Calculated properties

At the r2SCAN level, the (100) surface of Sr2NbO4 [I4/mmm] (6.0 Å film) shows an electron work function of 2.24 eV.